When AlN (P63mc) with Sn on 6.25% of the Al sites (3.0×10²¹ cm⁻³) (periodic array of neutral dopants, at the undoped r2SCAN lattice, no spin-orbit coupling) is calculated with LAK on r2SCAN geometries (remark: not checked against measurements), the calculated mean in-gap impurity-band position ⟨E_IB⟩ − E_VBM (minority spin) is 5.18 eV, the calculated bottom of the in-gap minority-spin impurity band, measured from the valence band maximum is 4.41 eV, the calculated in-gap IB maximum, E_max − E_v (minority spin) is 5.53 eV, the occupied fraction of the minority-spin impurity band in the gap is 0.0 %, the dopant (Sn) contribution to the spin-minority defect band in the gap is 32 % and the contribution of the atoms neighboring Sn to the minority-spin in-gap impurity band is 51 %.

We ran r²SCAN on P4̅m2 InAlP2 with Si at 3.4×10²⁰ cm⁻³ on 1.56% of P sites (ordered alloy, neutral dopants in a periodic supercell, undoped r2SCAN lattice parameters, without SOC) (remark: not checked against measurements) and found that its calculated mean in-gap impurity-band position ⟨E_IB⟩ − E_VBM (minority spin) is 0.27 eV, its calculated bottom of the in-gap minority-spin impurity band, measured from the valence band maximum is 0.15 eV, its calculated in-gap IB maximum, E_max − E_v (minority spin) is 0.43 eV, its occupied fraction of the minority-spin impurity band in the gap is 2 %, its dopant (Si) contribution to the spin-minority defect band in the gap is 18 % and its contribution of the atoms neighboring Si to the minority-spin in-gap impurity band is 26 %.